Simulation summary

rhombohedral Cs₈AmO₆ in R3̄
functional: r²SCAN+rVV10
mh (∥ ab): 7.8 m₀

monoclinic C₇H₆O₃S in P2₁/c
functional: r²SCAN+rVV10
mh* along b: 2.0 m₀